Crystal & Symmetry & Case & Functional & Bulk modulus B [GPa] \\
\hline
BaSrNi₂Zn₂Si₂Ge₂ & P2 & 2 + 2 superlattice & PET-OMat-S (machine-learned potential) & 69 \\